| Compound | Space group | System | Method | Remark | Calculated energy gap [eV] |
|---|---|---|---|---|---|
| InGa2As2Sb | Cm, #8 | - | r2SCAN+rVV10+SOC | - | 0.00 |
| ZrMn2O6 | P-31m | at 7.5 GPa | DFT-HSE06 | not the ground state | 3.67 |
| MgScCo2Ni2 | Imm2 | - | vdW-DF2 | - | 0.00 |
| Y2Au2Zn | Cmmm, #65 | - | DFT-HSE06 | - | 0.00 |